Calculated properties

Fe4Hf3Sc [R-3m]
functional: r²SCAN
V/N: 15 Å³/atom

HfNi4Si4Zr2 [Immm]
functional: r²SCAN
V/N: 14 Å³/atom

Ca17Sr2 [R-3m]
functional: r²SCAN
V/N: 47 Å³/atom

Ca3Ce2HfN6 [C2/m]
functional: r²SCAN
V/N: 15 Å³/atom

AlBC [P-6m2]
functional: r²SCAN
V/N: 10 Å³/atom

ordered CsCuSe0.5S0.5 [Amm2]
functional: r2SCAN+rVV10
V/N: 34 Å³/atom

EuGe2O7Sc [C2]
functional: r²SCAN
V/N: 13 Å³/atom

Cl6Fr2LaTl [Fm-3m]
functional: r2SCAN+rVV10
V/N: 38 Å³/atom

BeTe [P42/mnm]
functional: r²SCAN
V/N: 24 Å³/atom

Zn4B2S6O25 [P-3]
functional: r²SCAN
V/N: 11 Å³/atom

Cs2BaPbF6 [Fm-3m]
functional: r²SCAN
V/N: 24 Å³/atom

C15H11Br2CuN2O [P-1]
functional: r2SCAN+rVV10
V/N: 11 Å³/atom